## 6.25 cat.% Al + 3.12 cat.% Ti co-doped tetragonal Hf0.5Zr0.5O2 (P42/nmc) with compensating O vacancies on 1.56% of O sites, unstressed, disorder represented by a single Zr15Hf14Al2TiO63 quasirandom cell
r2SCAN+rVV10 results
remark: the tetragonal cell is distorted, and is tetragonal only on average
effective coordination number of Ti: 5.2
average length of bonds to Ti: 1.931 Å
effective coordination number of O: 3.2
average length of bonds to O: 2.100 Å